DFT results

InB3P2Sb2 (R3m), point defect Cd_In, 1 in 4 | rVV10 (remark: doubtful: it includes the strain energy of another functional's geometry) | substitution energy E_sub -0.11 eV
MgZnO2 (P3m1), In substituting for Zn, 1 in 9 | BLYP (remark: doubtful: it includes the strain energy of another functional's geometry) | substitution energy E_sub 1.64 eV
AlCu (P-1), point defect Pb_Al (next to 5 Al and 6 Cu), 1 in 15 | PET-MAD-S 1.6 (machine-learned potential) | substitution energy E_sub 1.55 eV
diamond (carbon), point defect Si_C, 1 in 54 | DFT (LDA) (remark: doubtful: it includes the strain energy of another functional's geometry) | substitution energy E_sub 4.23 eV
In3GaAl3As7 (Cm), point defect Ge_As (site 3 of 7), 1 in 21 | PBE+D3(BJ) (remark: doubtful: it includes the strain energy of another functional's geometry) | substitution energy E_sub 1.28 eV
w-aluminium nitride, point defect C_N, 1 in 18 | DFT-PBE | substitution energy E_sub 4.73 eV
ordered Ge1.5Si1.5N4 (P-6), point defect S_N (next to 1 Ge and 2 Si), 1 in 24 | DFT (r2SCAN) | substitution energy E_sub 4.60 eV
ordered Sn0.5Si0.5O2 (P-42_1m), point defect Nb_Sn, 1 in 4 | revTPSS (remark: doubtful: it includes the strain energy of another functional's geometry) | substitution energy E_sub -2.27 eV
ZrMoS4 (P-6m2), point defect W_Mo, 1 in 4 | SevenNet-l3i5 (machine-learned potential) (remark: doubtful: it includes the strain energy of another functional's geometry) | substitution energy E_sub 0.08 eV
Mg3Ni20B6 (Fm-3m), point defect Co_Ni (14-fold site), 1 in 20 | DFT (r2SCAN) (remark: doubtful: it includes the strain energy of another functional's geometry) | substitution energy E_sub 0.31 eV
NbW2MoSe8 (Pmm2), Sb substituting for W (site 2 of 2), 1 in 4 | r2SCAN+rVV10 (remark: doubtful: it includes the strain energy of another functional's geometry) | substitution energy E_sub 3.45 eV
SnSi3 (P-4m2), As substituting for Sn, 1 in 8 | DFT-PBEsol | substitution energy E_sub 0.13 eV
Al3P2As (P3m1), point defect Ga_Al (next to 4 P), 1 in 12 | DFT-PBE (remark: doubtful: it includes the strain energy of another functional's geometry) | substitution energy E_sub 0.48 eV
In3Ga5N8 (P3m1), Mn substituting for Ga (site 3 of 5), 1 in 15 | DFT-PBEsol (remark: doubtful: two programs disagree under PBEsol) | substitution energy E_sub 1.70 eV
Cd4SeTe3 (Pm), Ga substituting for Cd (site 2 of 4), 1 in 16 | DFT (r2SCAN) | substitution energy E_sub 1.23 eV
Nb3AlCN3 (Pmm2), point defect B_C, 1 in 4 | optB88-vdW (remark: doubtful: it includes the strain energy of another functional's geometry) | substitution energy E_sub 0.67 eV